According to r²SCAN-D4/SMD//B3LYP-D4 with no outer waters, the cathodic reaction of [PtCl₂(OH)₃(H₂O)]⁻ with 2 H⁺ and 2 e⁻ to give [PtCl₂(OH)(H₂O)]⁻ and 2 H₂O in aqueous media (remark: the same calculation in ωB97M-V/SMD missed its lab check; the method's mean absolute error on like measurements is 0.26 V) has a standard reduction potential vs. SHE of 0.86 V. At the optB88-vdW//rev-vdW-DF2 level, dissociation of adsorbed SiH$_{2}$Cl$_{2}$ into adsorbed SiHCl$_{2}$ and an adsorbed H atom on Si-terminated IrSi(011) (axes b < a < c) (remark: not checked against measurements) shows a ΔE$_{r}$ (each adsorbed species calculated separately) of -1.38 eV. According to PBEsol ΔSCF on r²SCAN geometries, the H–H complex (H$_{i}$–H$_{i}$) in cuprite (red copper oxide) (charge 0, atom: Cu with 1 H at 1.56 Å, 1 O at 1.86 Å and 1 Cu at 2.44 Å, 1.6 Å from the defect) (remark: such values missed their lab check, which had only other elements) has a ΔE$_{B}$(Cu 2p) relative to the perfect crystal of 0.52 eV. According to optB88-vdW//rev-vdW-DF2, the (011) surface plane of RhSi (rhodium monosilicide) (Pnma) (outer planes as cut: Rh2/Si2/Si2/Rh2 at depths of 0.0/0.7/1.8/2.5 Å, axes: 5.6 × 3.1 × 6.4 Å) (remark: not checked against measurements) has a surface energy per unit area of 2.28 J/m^2. At the r²SCAN ΔSCF level, an O atom (of a hydroxyl; neighbours Ga at 2.04 Å (which has 5 O), Zn at 2.12 Å (4 O), Zn at 2.16 Å (4 O); H at 0.969 Å; 0.97 Å from the defect) at interstitial H (charge -1; as a hydroxyl; nearest metals Ga at 2.3 Å, Zn at 2.4 Å, Zn at 2.5 Å, Zn at 2.5 Å and In at 3.1 Å) in amorphous oxide with a metal composition of In:Ga:Zn = 1:1:2 (remark: a learned potential made the glass; it may ionize in a larger cell; metals trap two of the electrons, and in HSE06 such forms are almost never as stable as charge +1; without the cell's charged background, about 0.2 eV higher per unit of positive charge) shows a core-electron binding energy shift ΔCEBE of O 1s from the O mean in the defect-free film of 1.87 eV. At the RPBE level, the asymmetric 46.8° grain boundary (1 -12 8)/(14 -3 2) (Σ19) in fcc Cu (remark: not checked against measurements) shows a GB energy of 0.61 J/m^2. At the r²SCAN-D4/SMD//B3LYP-D4 level, the aqueous cleavage of the Si-O bond of Si(OH)2F-OSiH3 (a cluster model of SiO2) by water (helped by H2PO4⁻) (3 further explicit waters, etchant at 1 mol/L, associative path) (remark: this method missed its lab check; the change with temperature is unreliable) shows a log10(k$_{Eyring}$/s⁻¹) per bond at 80 °C with 1 mol/L etchant of 4.7 and a log10(k$_{Eyring}$/s⁻¹) per bond at 160 °C with 1 mol/L etchant of 4.4. According to r²SCAN+rVV10//rev-vdW-DF2, the reaction 2 PtF6(g) + 4 SiH3Cl(g) → Pt2Si(s) + 3 SiF4(g) + 4 H2(g) + 4 HCl(g) (remark: this method missed its lab check, putting depositions too far uphill) has a reaction energy (electronic) of -33.43 eV, a reaction Gibbs energy at 200 °C with all gaseous species at partial pressures of 1 bar of -35.97 eV, a reaction Gibbs energy at 300 °C with all gaseous species at partial pressures of 1 bar of -36.47 eV and a reaction Gibbs energy at 400 °C with all gaseous species at partial pressures of 1 bar of -36.98 eV. At the CCSD(T)//ωB97X-D3(BJ) level, the gas-phase dissociative electron attachment e⁻ + ZnH(NMe2) → ZnH + NMe2⁻ (remark: not checked against measurements) shows a 0 K thermochemical threshold energy of 2.70 eV. According to ωB97M-V//ωB97X-D3(BJ), gaseous MoEtCl3⁻ (anion of: trichloro(ethyl)molybdenum) has a lowest-energy spin multiplicity of 4. According to ωB97M-V/SMD//B3LYP-D4, the cleavage of the Si–O bond by HF in water for the Si(OH)F$_{2}$-OSi(OH)$_{3}$ cluster model of SiO$_{2}$ (3 added explicit waters, c(etchant) = 1 mol/L, along the associative path) (remark: this method missed its lab check; the change with temperature is unreliable) has a Gibbs energy of activation at 80 °C taken as the largest increase from the reactants or any preceding minimum of 43.8 kJ/mol and a log10(k$_{Eyring}$/s⁻¹) per bond at 80 °C with 1 mol/L etchant of 6.4. At the r²SCAN on r²SCAN+rVV10 geometries level, a C atom (bonded to O, and to 3 Mo of the surface) of intact adsorbed CO on clean Mo(110) surface (surface coverage 0.89 nm⁻²) shows a C Bader charge (ground state) of 0.07 e, a Bader atomic charge q(C) in the core-hole final state, hole charge counted of -0.52 e and an increase in the adsorbate's Bader electron population with the core hole (an overestimate of the charge transfer) of 1.10. At the rev-vdW-DF2 on r²SCAN+rVV10 geometries level, the reaction Si-O + H2O → Si-OH + H-O of one molecule with one Si-O bond in amorphous Si$_{44}$O$_{66}$ (SiOₓ, x = 1.5) (a single 1.63 Å bond, picked for its low product energy, between the attacked Si (bound to 4 O) and the leaving O (bound to 2 Si, bond angle 153°)) (remark: barely checked against measurements; the glass is a bond-switching model; probably about 0.2 eV too low, to judge by coupled cluster on molecules) shows a TS energy (relative to the isolated molecule and bare glass) of 0.87 eV and an E$_{a}$ (from the molecule's lowest state next to the bond) of 1.40 eV. According to r²SCAN+rVV10, paired Al_Hf and V_O at the 180° DW on (010) in o-HfO$_{2}$ (Pca2_1) (same tetragonal distortion in both domains, no polar-layer offset, q = +1, complex at nonpolar parent coordinates (0, 0, 0) and (-0.25, -0.25, -0.25), 3-coordinate O site, 53 Å² of DW per complex, DW motion without O leaving its cation tetrahedron) (remark: not checked against measurements; the defect partly reverses its neighbours; the wall slides freely from some places; only estimated from the clean wall's barrier; uncorrected for its images' field, which can attract the wall) has a largest overall uphill energy for the domain wall to get past the defect, easier of the two directions of 1.247 eV and an overall DW propagation barrier across the defect site (harder direction) of 1.944 eV. At the HSE06 on r²SCAN+rVV10 geometries level, an α-In$_{2}$Se$_{3}$-structured Ga$_{2}$Se$_{3}$ single layer (+4% in-plane biaxial strain, relaxed starting from a polar phase, metal coordination number 4 in the lower sublayer and 6 in the upper) (remark: not checked against measurements; another form is lower than the polar one) shows a calculated band gap of 1.52 eV. According to r²SCAN+rVV10, F-adsorbed Ir(111) (θ = 11.8 F/nm², initially adsorbate-free surface) (A = 0.76 nm² per surface cell) has an average Bader charge on added F atoms coordinated to 1 Ir of -0.48 e and an average F-Ir distance for added F with 1 bonded Ir neighbors of 1.885 Å.